Calculated properties

Compound; Symmetry; Case; Theory; Remark; Result
orthorhombic TiTaSiGe; Pmmn, orthorhombic; (100) biaxial strain, ε∥ = +2.4%, ε⊥ = 0; MACE-MPA-0 (machine-learned potential); -; "strain energy per atom 18.58 meV atom⁻¹; half-trace of the in-plane stress tensor (compression negative) 7.381 GPa"
Hf5ZrN6; P-6m2; -1% biaxial strain in the (0001) plane; r²SCAN; doubtful; strain energy per atom 5.202 meV atom⁻¹
Sb4TeSe; P-3m1; +0.75% uniaxial strain along [0001]; GGA-PBEsol; -; "strain energy per atom 0.078 meV atom⁻¹; uniaxial tensile stress (negative in compression) 0.268 GPa"
8H-SiC; -; [11-20] axis strained uniaxially by +1.5%; MACE-MPA-0+D3(BJ) (machine-learned potential); -; "strain energy per atom 2.903 meV atom⁻¹; uniaxial tensile stress (negative in compression) 5.977 GPa"
SnGe3Te4; Cm; -1.2% biaxial strain in the (001) plane; MACE-MPA-0 (machine-learned potential); -; "strain energy per atom 0.829 meV atom⁻¹; half-trace of the in-plane stress tensor (compression negative) -0.365 GPa"
tetradymite-type Sb2SeTe2; -; biaxial ε∥ = -0.75%, (0001) plane; DFT-LDA; -; "strain energy per atom 0.825 meV atom⁻¹; half-trace of the in-plane stress tensor (compression negative) -0.621 GPa"
orthorhombic AgCuSe; Cmcm, orthorhombic; +5.4% shear, axes [001] and [100]; PBEsol+U; -; "strain energy per atom 2.150 meV atom⁻¹; shear stress 0.674 GPa"
ScSbSe2Te; -; two-dimensional structure, isotropic in-plane strain of +1%; rSCAN; -; "strain energy per atom 1.704 meV atom⁻¹; average in-plane stress (tensile positive) 0.983 N/m"
InGa2N3; Cm; +1% biaxial strain in the (100) plane; GFN1-xTB (tight binding); -; "strain energy per atom 1.641 meV atom⁻¹; half-trace of the in-plane stress tensor (compression negative) 1.801 GPa"
TaWS4; -; two-dimensional structure, isotropic in-plane strain of +3.6%; PET-OMat-S (machine-learned potential); -; "strain energy per atom 38.08 meV atom⁻¹; average in-plane stress (tensile positive) 5.156 N/m"
VSe2; -; two-dimensional structure, isotropic in-plane strain of +1%; MACE-MPA-0 (machine-learned potential); not the ground state; "strain energy per atom 1.535 meV atom⁻¹; average in-plane stress (tensile positive) 0.741 N/m"
hexagonal AlCu; P-6m2, hexagonal; [1-100] axis strained uniaxially by +2%; EAM (force field); -; "strain energy per atom 1.863 meV atom⁻¹; uniaxial tensile stress (negative in compression) 2.212 GPa"